First-principles data

PBEsol run on Mn2Al (space group I4/mmm), -1% biaxial strain in the (110) plane finished: volume per atom = 11.1 Å³/atom
r²SCAN run on TiV2W (space group Immm) finished: a-axis lattice constant = 3.098 Å, lattice parameter b = 4.427 Å, c lattice constant = 8.634 Å, volumetric mass density = 9.357 g/cm³, mean NN distance = 2.604 Å, shortest center-to-vertex distance in the Ti coordination polyhedron = 2.701 Å